Formula & Space group & Functional & Result \\
\hline
HoCuP$_2$ & No. 129 & r2SCAN meta-GGA & copper electric field gradient (V$_{zz}$) 1.00 ×10²¹ V/m²; electric field gradient asymmetry η at the copper nucleus 0.00; magnitude of C$_Q$(Cu) 5.31 MHz; Cu NQR frequency ν$_{NQR}$ (highest line) 2.65 MHz \\
ScCo4Sn6 & I-42m & r2SCAN meta-GGA & scandium electric field gradient (V$_{zz}$) 2.25 ×10²¹ V/m²; electric field gradient asymmetry η at the scandium nucleus 0.00; magnitude of C$_Q$(Sc) 12.0 MHz; Sc NQR frequency ν$_{NQR}$ (highest line) 2.56 MHz; cobalt electric field gradient (V$_{zz}$) -1.76 ×10²¹ V/m²; electric field gradient asymmetry η at the cobalt nucleus 0.10 \\
MoIr$_2$Pt & No. 40 & r2SCAN meta-GGA & molybdenum electric field gradient (V$_{zz}$) -2.11 ×10²¹ V/m²; electric field gradient asymmetry η at the molybdenum nucleus 0.35; magnitude of C$_Q$(Mo) 1.12 MHz; Mo NQR frequency ν$_{NQR}$ (highest line) 0.329 MHz \\
Fe5Co4Ge & C2/m & r2SCAN meta-GGA & germanium electric field gradient (V$_{zz}$) -2.57 ×10²¹ V/m²; electric field gradient asymmetry η at the germanium nucleus 0.52; magnitude of C$_Q$(Ge) 12.2 MHz; Ge NQR frequency ν$_{NQR}$ (highest line) 1.98 MHz \\
Ag2HgICl3 & Cm & r2SCAN+rVV10 & iodine electric field gradient (V$_{zz}$) 55.5 ×10²¹ V/m²; electric field gradient asymmetry η at the iodine nucleus 0.45; magnitude of C$_Q$(I) 923 MHz; I NQR frequency ν$_{NQR}$ (highest line) 267 MHz \\
FrYbCoSe$_3$ & No. 63 & r2SCAN+rVV10 & francium electric field gradient (V$_{zz}$) 17.6 ×10²¹ V/m²; electric field gradient asymmetry η at the francium nucleus 0.67; cobalt electric field gradient (V$_{zz}$) -2.38 ×10²¹ V/m²; electric field gradient asymmetry η at the cobalt nucleus 0.62; magnitude of C$_Q$(Co) 24.2 MHz; Co NQR frequency ν$_{NQR}$ (highest line) 4.97 MHz \\
La$_4$MgPd & No. 216 & r2SCAN meta-GGA & magnesium electric field gradient (V$_{zz}$) 0.32 ×10²¹ V/m²; electric field gradient asymmetry η at the magnesium nucleus 0.00; magnitude of C$_Q$(Mg) 1.55 MHz; Mg NQR frequency ν$_{NQR}$ (highest line) 0.464 MHz; palladium electric field gradient (V$_{zz}$) 14.0 ×10²¹ V/m²; electric field gradient asymmetry η at the palladium nucleus 0.00 \\
Fe$_3$Al & No. 123 & r2SCAN meta-GGA & aluminum electric field gradient (V$_{zz}$) -0.88 ×10²¹ V/m²; electric field gradient asymmetry η at the aluminum nucleus 0.00; magnitude of C$_Q$(Al) 3.12 MHz; Al NQR frequency ν$_{NQR}$ (highest line) 0.937 MHz \\